Computed values

Ti<sub>6</sub>In<sub>2</sub>N (space group P4/mmm), Sn at the Ti position (Sn<sub>Ti</sub>) (14-fold site), 4.17% Sn
functional: r²SCAN
electronic DOS in a window of about ±0.4 eV centered on the Fermi energy: 1.100 states/eV per atom

RuCo2NiAl4 (space group C2), Cu substituting for Ni, 1 in 4
functional: r²SCAN
electronic DOS in a window of about ±0.4 eV centered on the Fermi energy: 0.303 states/eV per atom